Calculated properties

According to PET-MAD-S 1.6 (machine-learned potential), hexagonal HfSn₂ (space group #180) has a heat of formation of -0.27 eV/atom.